DFT results

monoclinic hafnium oxide (P21/c), interstitial H paired with a C atom occupying an O lattice site, O site surrounded by 3 Hf atoms averaging 2.08 Å away, m_tot(q = +1) = 0 μB, m_tot(q = 0) = 1 μB by DFT (r2SCAN) (remark: it has rearranged away from the named sites; a lower electronic state was found; one charge is never the lowest (negative U); such energies were too low in their lab check) → vertical photoionization energy (electron release from charge 0) 4.38 eV
beta-gallium oxide, Ga vacancy, Ga site surrounded by 4 O atoms averaging 1.84 Å away, m_tot(q = +1) = 2 μB, m_tot(q = 0) = 1 μB by DFT (r2SCAN) (remark: the same atoms are lower as another defect; one charge is never the lowest (negative U); the spin is unsure; the host also self-traps holes; such energies were too low in their lab check) → vertical photoionization energy (hole release from charge +1) 1.84 eV